crystal, symmetry, case, theory, remark, result, experiment
CaAuLi, Imm2, at 4.5 GPa, PBEsol, without LO-TO splitting, top zone-centre optical mode 409 1/cm, -
Rb₂HfBr₆, Fm3̄m, -, PBEsol, -, atomic volume 33.1 Å^3/atom, -
SrCu₂GeS₂Se₂, C2, -, r²SCAN+rVV10, -, atomic volume 22.1 Å^3/atom, -
Tl₂PtBr₄Cl₂, I4/mmm, -, WC, doubtful, harmonic mean of the directional hole effective masses 0.925 m_e, -
BaZnSnSi₂, I4̄m2, -, r2SCAN, -, density ρ 5.328 g/cc; avg. NN distance r_NN 2.759 angstrom; a-axis length 4.930 angstrom; lattice constant c 9.683 angstrom; average distance from the Sn site to its 4 nearest neighbors 2.745 angstrom, -
As₄Se₅, P2₁/m, -, r²SCAN+D3(BJ), -, atomic volume 27.9 Å^3/atom, -
Ba₂V₂O₇, C2/m, -, PBEsol, doubtful, electron band mass 2.29 m_e, -
K₄Cu₄SeS₃, Imm2, +2.4% biaxial strain in the (010) plane, PBEsol, -, atomic volume 22.4 Å^3/atom, -
MgCuAl, Imma, at 20 GPa, r2SCAN, without LO-TO splitting, top zone-centre optical mode 565 1/cm, -
Cs₃In₂I₅, C2/m, -, PBEsol, -, harmonic mean of the directional hole effective masses 1.764 m_e; shear modulus (VRH average) 4.91 GPa; VRH-averaged elastic modulus E 13.03 GPa; Poisson's ratio (Hill) 0.326; longitudinal sound speed in the polycrystalline material 2.094 km s⁻¹, -
LaAu2Si2, I4/mmm, -, vdW-DF-cx, -, density of states within about 0.2 eV of the Fermi energy 0.277 states/eV per atom, -
LuSnSbO₆, P312, -, HSE06, -, calculated electronic band gap 4.72 eV, -
SiGe, Pmma, -, PBEsol, -, calculated electronic band gap 0.27 eV, "Si0.5Ge0.5 (alloy, amorphous): optical gap 1.45 eV (film, hydrogenated a-Si,Ge:H, about 50 at.% Ge, glow discharge, Tauc plot)"
Y₂ScInN₄, Cmmm, -2% uniaxial strain along [010], PBEsol, -, atomic volume 13.0 Å^3/atom, -
GaAl₂As₃, I4̄m2, -1% uniaxial strain along [001], PBEsol, -, calculated electronic band gap 1.17 eV, -
Mg2CdZn3O6, P3m1, -0.8% biaxial strain in the (10-10) plane, LDA, -, atomic volume 9.6 Å^3/atom, -
In₂AsAlSb₄, Pm, -, r2SCAN, -, average distance from the As site to its 4 nearest neighbors 2.833 angstrom, -
Cu2GeS3, Imm2, -2.25% uniaxial strain along [010], PBEsol, -, density of states within about 0.2 eV of the Fermi energy 0.104 states/eV per atom; strain energy 3.169 meV/atom; axial stress under uniaxial loading (tensile positive) -2.477 GPa, -
Pb₄CdTe₅, R3̄m, -, PBEsol, -, atomic volume 32.0 Å^3/atom, -
MgZnO₂, C2/m, at 2.5 GPa, r2SCAN, -, a-axis length 9.901 angstrom; length of lattice vector b 2.985 angstrom; lattice constant c 5.160 angstrom; density ρ 5.382 g/cc; avg. NN distance r_NN 2.098 angstrom; shortest Zn–X distance (X in the first shell) 2.118 angstrom, -
TiMoWAl, P4mm, -, PBEsol, -, density of states within about 0.2 eV of the Fermi energy 0.573 states/eV per atom; Fermi velocity averaged over the Fermi surface 2.912 10⁵ m/s; shear modulus (VRH average) 96.09 GPa; VRH-averaged elastic modulus E 247.0 GPa; stiffness matrix element C11 312.4 GPa; stiffness matrix element C12 144.5 GPa, -
Si₂Ge₃C, Imm2, -, LDA, -, lowest ω_opt(Γ) (< 0 if imaginary) 98.27 1/cm, -
MgPb₃Sn₂Se₆, C2/m, at 4 GPa, HSE06, -, calculated minimum direct band gap 0.287 eV, -
GeTaSi₂C₃Sn, Cm, -, HSE12s, -, lowest ω_opt(Γ) (< 0 if imaginary) 117.5 1/cm, -